First-principles data

H2PO4⁻-assisted reaction SiF3-OSi(OH)3 + H2O (aq, Si-O cleavage, SiO2 cluster model), 3 extra explicit H2O, [etchant] = 1 M, associative pathway by r²SCAN-D4/SMD//B3LYP-D4 (remark: this method missed its lab check; in ωB97M-V/SMD it lies below a neighboring minimum, so is no barrier from that side) → free energy of the hydrogen-transfer transition state TS2 with respect to the isolated reactants at 25 °C -21.4 kJ mol⁻¹, Gibbs free energy change at 25 °C from the isolated reactants to the third transition state (transfer of hydrogen) 7.6 kJ mol⁻¹
amorphous In-Ga-Zn oxide (In:Ga:Zn = 1:3:2), O atom (of a hydroxyl; neighbours Ga at 1.90 Å (which has 4 O), Zn at 2.00 Å (4 O); H at 0.975 Å; 0.97 Å from the defect) at an O vacancy holding two H (charge +2; as one H on metal and a hydroxyl; the missing O was bonded to 2 Ga and 1 Zn; nearest metals Ga at 1.9 Å, Ga at 2.0 Å, Zn at 2.9 Å, Ga at 3.3 Å and Ga at 3.3 Å) by LAK ΔSCF on r²SCAN geometries (remark: a learned potential made the glass; without the cell's charged background, about 0.2 eV higher per unit of positive charge) → EB(O 1s) − ⟨EB(O 1s, defect-free film)⟩ 2.03 eV
Ru(0001) (clean surface), N atom (bonded to 2 H, and to 2 Ru of the surface) of intact adsorbed NH2, adsorbate coverage of 0.99 per nm² by PBEsol ΔSCF on r²SCAN+rVV10 geometries (remark: not checked against measurements) → ΔEB(N 1s) relative to N bound to 3 H in NH3(g), with the adsorbate-free work function φ added to the Fermi-referenced EB -2.21 eV
a Ga dangling bond (backed by two As and one O) near the interface of Al2O3 on Ga-terminated GaAs(001), 0.5 Å into the GaAs from interface 2, the lower cation-terminated (001) face of GaAs against Al2O3 by HSE06 (remark: one site in one model; shallow levels aren't counted) → equilibrium charge state with EF = E_VBM of GaAs 1 e, stable charge state for the Fermi level at the GaAs conduction band minimum -1 e
wurtzite AlN containing 16.7 at.% yttrium relative to total cations, (0001) film, biaxial strain ε = +1%, one quasi-random cation arrangement in an Al40Y8N48 cell by LDA (remark: the same calculation in r2SCAN+rVV10 missed its lab check) → high-frequency dielectric constant perpendicular to the c axis 5.08, εzz^∞ (z ∥ c) 5.23
gaseous Ir(MeCp)(cod), name: (1,5-cyclooctadiene)(methylcyclopentadienyl)iridium by B2GP-PLYP-D3(BJ)//ωB97X-D3(BJ) (remark: not checked against measurements; the ion is at best metastable) → adiabatic electron affinity (AEA) -0.72 eV, VDE of the anion 0.28 eV
AbC AbC stacking configuration of the parallel SnSe2-on-ZrSe2 bilayer, sites labeled bottom to top, uppercase for anions and lowercase for cations, strained to the same lattice parameter by LDA (remark: not checked against measurements) → absolute VBM position (referenced to the vacuum above) -5.804 eV, conduction band minimum relative to the top vacuum level -5.573 eV
substitutional Ge_(1−x)Tl_x (Fd-3m, x = 3.12%, [Tl] = 1.4×10²¹ cm⁻³), periodic charge-neutral doping, pristine r2SCAN lattice constants, SOC not included, using the L-valley conduction band edge by r2SCAN (remark: the same calculation in HSE06 missed its lab check) → optical bandgap increase with EF lowered rigidly in the undoped host bands to give the same hole count 0.923 eV, optical hole mass with EF shifted rigidly in the undoped host bands to give the same hole count 0.316 m_e, unscreened Drude plasma frequency of the pure host with equivalent rigid-band hole doping 2.44 eV